Simulation summary

When an O atom (bonded to 1 Ga and 3 Zn; 2.53 Å from the defect) at interstitial H (charge -1; as H on metal; nearest metals Zn at 1.7 Å, Ga at 1.7 Å, Zn at 2.7 Å, Zn at 3.0 Å and Zn at 3.1 Å) in amorphous Ga-Zn oxide (Ga:Zn = 1:2) is calculated with HSE06 on r2SCAN geometries (remark: such values missed their lab check; a learned potential made the glass; usually not the lowest form at this charge), the quadrupole coupling C_Q of ¹⁷O is 1.97 MHz.
When an O atom (bonded to 2 In and 2 Zn; 2.50 Å from the defect) at an O vacancy (charge +2; the missing O was bonded to 4 Zn; nearest metals Zn at 2.0 Å, Zn at 2.1 Å, Zn at 2.3 Å, Zn at 2.5 Å and Zn at 3.3 Å) in amorphous In-Zn-O with In:Zn = 1:5 is calculated with LAK on r2SCAN geometries (remark: such values missed their lab check; a learned potential made the glass; includes a lasting rearrangement of the glass), the quadrupole coupling C_Q of ¹⁷O is 2.97 MHz.
When an O atom (bonded to 1 In and 2 Ga; to 2 In and 2 Ga without the defect; 3.95 Å from the defect) at interstitial H (charge -1; as H on metal; nearest metals In at 1.8 Å, In at 2.0 Å, Ga at 2.7 Å, Ga at 2.9 Å and Ga at 3.0 Å) in amorphous In-Ga-O with In:Ga = 1:2 is calculated with r2SCAN (remark: such values missed their lab check; a learned potential made the glass; usually not the lowest form at this charge), the quadrupole coupling C_Q of ¹⁷O is 3.96 MHz and the field-gradient asymmetry η is 0.87.
When an O atom (bonded to 3 Ga; 2.65 Å from the defect) at an O vacancy holding one H (charge +1; as H on metal; the missing O was bonded to 3 Ga and 1 Zn; nearest metals Ga at 1.7 Å, Ga at 2.1 Å, Ga at 2.3 Å, Zn at 2.8 Å and Ga at 3.5 Å) in amorphous Ga-Zn-O with Ga:Zn = 5:1 is calculated with r2SCAN (remark: such values missed their lab check; a learned potential made the glass), the quadrupole coupling C_Q of ¹⁷O is 5.77 MHz and the field-gradient asymmetry η is 0.31.
We ran HSE06 on r2SCAN geometries on an O atom (bonded to 2 In and 2 Zn; 3.87 Å from the defect) at an O vacancy with one H 3.4 Å away (charge -1; as H on metal; the missing O was bonded to 3 In and 1 Zn; the metals nearest to the vacant site are Zn at 1.6 Å, In at 1.9 Å, In at 1.9 Å, In at 2.8 Å and In at 3.4 Å) in amorphous In-Zn oxide (In:Zn = 1:1) (remark: such values missed their lab check; a learned potential made the glass; it may ionize in a larger cell; metals trap two of the electrons, and in HSE06 such forms are almost never as stable as charge +1) and found that its quadrupole coupling C_Q of ¹⁷O is 4.12 MHz.
When an O atom (bonded to 3 In; 3.49 Å from the defect) at interstitial H (charge -1; as H on metal; nearest metals In at 1.9 Å, In at 1.9 Å, In at 2.3 Å, In at 3.0 Å and Zn at 3.6 Å) in amorphous In-Zn oxide (In:Zn = 5:1) is calculated with HSE06 on r2SCAN geometries (remark: such values missed their lab check; a learned potential made the glass; usually not the lowest form at this charge), the quadrupole coupling C_Q of ¹⁷O is 5.57 MHz.
When an O atom (bonded to 4 In; 3.12 Å from the defect) at an O vacancy with one H 3.7 Å away (charge -1; as H on metal; the missing O was bonded to 4 In; the metals nearest to the vacant site are Ga at 1.7 Å, In at 1.7 Å, In at 1.8 Å, In at 3.2 Å and Zn at 3.6 Å) in amorphous indium gallium zinc oxide with an atomic ratio of In:Ga:Zn = 4:1:1 is calculated with HSE06 on r2SCAN geometries (remark: such values missed their lab check; a learned potential made the glass; it may ionize in a larger cell; metals trap two of the electrons, and in HSE06 such forms are almost never as stable as charge +1), the quadrupole coupling C_Q of ¹⁷O is 1.85 MHz.
When an O atom (bonded to 2 In and 1 Ga at 1.87 to 2.16 Å) (the higher in coupling of 2 such) in amorphous indium gallium zinc oxide with an atomic ratio of In:Ga:Zn = 3:1:1 (defect-free, quenched sample 6) is calculated with HSE06 on r2SCAN geometries (remark: such values missed their lab check; a learned potential made the glass), the quadrupole coupling C_Q of ¹⁷O is 5.49 MHz.
We ran HSE06 on r2SCAN geometries on an O atom (bonded to 3 Ga; 2.35 Å from the defect) at interstitial H (charge -1; as a hydroxyl; nearest metals Ga at 2.5 Å, Ga at 2.5 Å, Ga at 2.6 Å, Ga at 3.0 Å and Ga at 3.1 Å) in amorphous Ga-Zn-O with Ga:Zn = 2:1 (remark: such values missed their lab check; a learned potential made the glass; metals trap two of the electrons; includes a lasting rearrangement of the glass) and found that its quadrupole coupling C_Q of ¹⁷O is 6.21 MHz.
We ran HSE06 on r2SCAN geometries on an O atom (bonded to 1 In and 2 Ga at 1.82 to 2.15 Å) in amorphous In-Ga oxide (In:Ga = 2:1) (defect-free, quenched sample 3) (remark: such values missed their lab check; a learned potential made the glass) and found that its quadrupole coupling C_Q of ¹⁷O is 5.95 MHz.
When an O atom (bonded to 2 In and 2 Zn; 2.61 Å from the defect) at interstitial H (charge -1; as H on metal; nearest metals Zn at 2.0 Å, In at 2.0 Å, Zn at 2.0 Å, Zn at 2.3 Å and Zn at 3.1 Å) in amorphous In-Zn-O with In:Zn = 2:1 is calculated with HSE06 on r2SCAN geometries (remark: such values missed their lab check; a learned potential made the glass; it may ionize in a larger cell; usually not the lowest form at this charge), the quadrupole coupling C_Q of ¹⁷O is 2.62 MHz.
When an O atom (bonded to 2 In and 2 Zn; 2.70 Å from the defect) at an O vacancy holding one H (charge -1; as H on metal; the missing O was bonded to 2 In and 2 Zn; nearest metals Zn at 1.9 Å, In at 1.9 Å, Zn at 2.4 Å, In at 2.6 Å and Zn at 3.0 Å) in amorphous In-Zn oxide (In:Zn = 1:2) is calculated with LAK on r2SCAN geometries (remark: such values missed their lab check; a learned potential made the glass; it may ionize in a larger cell; metals trap two of the electrons, and in HSE06 such forms are almost never as stable as charge +1), the quadrupole coupling C_Q of ¹⁷O is -0.96 MHz.
When an O atom (bonded to 1 In, 1 Ga and 2 Zn at 1.86 to 2.25 Å) in amorphous indium gallium zinc oxide with an atomic ratio of In:Ga:Zn = 1:1:4 (defect-free, quenched sample 5) is calculated with HSE06 on r2SCAN geometries (remark: such values missed their lab check; a learned potential made the glass; the sign means little, as η is near 1), the quadrupole coupling C_Q of ¹⁷O is 1.65 MHz.
When an O atom (bonded to 1 In, 1 Ga and 2 Zn; 2.63 Å from the defect) at an O vacancy holding one H (charge -1; as H on metal; the missing O was bonded to 1 Ga and 2 Zn; nearest metals Zn at 1.6 Å, Ga at 1.7 Å, Zn at 2.1 Å, Zn at 3.2 Å and Ga at 3.3 Å) in amorphous In-Ga-Zn oxide (In:Ga:Zn = 1:1:2) is calculated with LAK on r2SCAN geometries (remark: such values missed their lab check; a learned potential made the glass; it may ionize in a larger cell; metals trap two of the electrons, and in HSE06 such forms are almost never as stable as charge +1), the quadrupole coupling C_Q of ¹⁷O is -2.41 MHz.
We ran LAK on r2SCAN geometries on an O atom (neighbours Ga at 1.94 Å (which has 3 O), Zn at 1.99 Å (4 O), In at 2.12 Å (5 O), In at 2.38 Å (4 O); 2.15 Å from the defect) at an O vacancy holding one H (charge -1; as H on metal; the missing O was bonded to 2 In and 1 Ga; nearest metals In at 1.6 Å, Ga at 2.4 Å, In at 2.4 Å, Ga at 2.8 Å and Zn at 3.1 Å) in amorphous indium gallium zinc oxide with an atomic ratio of In:Ga:Zn = 2:3:1 (remark: such values missed their lab check; a learned potential made the glass; metals trap two of the electrons, and in HSE06 such forms are almost never as stable as charge +1) and found that its quadrupole coupling C_Q of ¹⁷O is -2.38 MHz and its field-gradient asymmetry η is 0.40.
When an O atom (bonded to 1 Ga and 2 Zn; 3.09 Å from the defect) at interstitial H (charge -1; as H on metal; nearest metals Zn at 1.6 Å, Zn at 1.8 Å, Ga at 2.8 Å, Zn at 2.9 Å and Zn at 2.9 Å) in amorphous Ga-Zn-O with Ga:Zn = 1:1 is calculated with HSE06 on r2SCAN geometries (remark: such values missed their lab check; a learned potential made the glass; usually not the lowest form at this charge), the quadrupole coupling C_Q of ¹⁷O is 3.70 MHz.
We ran r2SCAN on an O atom (bonded to 1 In and 2 Ga; 3.20 Å from the defect) at an O vacancy holding one H (charge +1; as H on metal; the missing O was bonded to 1 In and 2 Ga; nearest metals Ga at 1.6 Å, Ga at 2.0 Å, In at 2.5 Å, Ga at 3.3 Å and Ga at 3.6 Å) in amorphous In-Ga-O with In:Ga = 1:5 (remark: such values missed their lab check; a learned potential made the glass) and found that its quadrupole coupling C_Q of ¹⁷O is 4.27 MHz and its field-gradient asymmetry η is 0.85.
We ran LAK on r2SCAN geometries on an O atom (bonded to 1 In and 2 Zn; 3.27 Å from the defect) at an O vacancy with one H 4.3 Å away (charge +1; as H on metal; the missing O was bonded to 2 In and 1 Ga; the metals nearest to the vacant site are Ga at 1.9 Å, In at 2.4 Å, In at 2.9 Å, Zn at 3.3 Å and Zn at 4.0 Å) in InGaZnO$_{4}$ (amorphous, low density, 4.75 g/cm³) (remark: such values missed their lab check; a learned potential made the glass) and found that its quadrupole coupling C_Q of ¹⁷O is 5.33 MHz.
We ran r2SCAN on an O atom (bonded to 3 Ga; 2.72 Å from the defect) at interstitial H (charge -1; as H on metal; nearest metals Zn at 1.6 Å, Ga at 1.8 Å, Ga at 2.4 Å, Ga at 2.8 Å and Ga at 2.9 Å) in amorphous indium gallium zinc oxide with an atomic ratio of In:Ga:Zn = 1:4:1 (remark: such values missed their lab check; a learned potential made the glass; usually not the lowest form at this charge; includes a lasting rearrangement of the glass) and found that its quadrupole coupling C_Q of ¹⁷O is 5.01 MHz and its field-gradient asymmetry η is 0.81.
When an O atom (bonded to 3 In and 1 Ga; 1.80 Å from the defect) at interstitial H (charge +1; as a hydroxyl; nearest metals Ga at 2.5 Å, In at 2.6 Å, In at 2.7 Å, In at 2.8 Å and In at 2.8 Å) in amorphous indium gallium zinc oxide with an atomic ratio of In:Ga:Zn = 3:2:1 is calculated with HSE06 on r2SCAN geometries (remark: such values missed their lab check; a learned potential made the glass), the quadrupole coupling C_Q of ¹⁷O is 3.39 MHz.
When an O atom (bonded to 1 In and 3 Zn; 3.36 Å from the defect) at an O vacancy (charge +2; the missing O was bonded to 1 Ga and 3 Zn; nearest metals Zn at 2.2 Å, Ga at 2.2 Å, Zn at 2.2 Å, Zn at 2.6 Å and Ga at 3.2 Å) in amorphous indium gallium zinc oxide with an atomic ratio of In:Ga:Zn = 2:1:3 is calculated with HSE06 on r2SCAN geometries (remark: such values missed their lab check; a learned potential made the glass; includes a lasting rearrangement of the glass), the quadrupole coupling C_Q of ¹⁷O is -2.06 MHz.
We ran LAK on r2SCAN geometries on an O atom (bonded to 1 In and 3 Zn; 3.54 Å from the defect) at interstitial H (charge -1; as H on metal; nearest metals Zn at 1.6 Å, Zn at 1.7 Å, Zn at 2.8 Å, Zn at 3.1 Å and Zn at 3.2 Å) in amorphous In-Zn-O with In:Zn = 1:3 (remark: such values missed their lab check; a learned potential made the glass; usually not the lowest form at this charge; includes a lasting rearrangement of the glass) and found that its quadrupole coupling C_Q of ¹⁷O is 2.42 MHz.
When an O atom (bonded to 3 In; 3.35 Å from the defect) at interstitial H (charge +1; as a hydroxyl; nearest metals In at 2.5 Å, In at 2.6 Å, Zn at 2.6 Å, In at 2.7 Å and Zn at 2.7 Å) in amorphous indium gallium zinc oxide with an atomic ratio of In:Ga:Zn = 5:1:3 is calculated with r2SCAN (remark: such values missed their lab check; a learned potential made the glass), the quadrupole coupling C_Q of ¹⁷O is 4.54 MHz and the field-gradient asymmetry η is 0.50.
When an O atom (bonded to 4 Zn at 1.93 to 1.96 Å) in amorphous Ga-Zn-O with Ga:Zn = 1:5 (defect-free, quenched sample 6) is calculated with HSE06 on r2SCAN geometries (remark: such values missed their lab check; a learned potential made the glass; the sign means little, as η is near 1), the quadrupole coupling C_Q of ¹⁷O is 1.50 MHz.
We ran LAK on r2SCAN geometries on an O atom (bonded to 3 Ga; 1.54 Å from the defect) at an O vacancy (charge +2; the missing O was bonded to 2 Ga; nearest metals Ga at 1.6 Å, Ga at 2.7 Å, Zn at 2.8 Å, Ga at 3.1 Å and In at 3.5 Å) in amorphous indium gallium zinc oxide with an atomic ratio of In:Ga:Zn = 1:3:2 (remark: such values missed their lab check; a learned potential made the glass; includes a lasting rearrangement of the glass) and found that its quadrupole coupling C_Q of ¹⁷O is 5.29 MHz.